Simulation summary

| Formula | Space group | Functional | D(E<sub>F</sub>) [per eV per atom] |
|---|---|---|---|
| orthorhombic IrLuGe | Pnma | DFT-r2SCAN | 0.28 |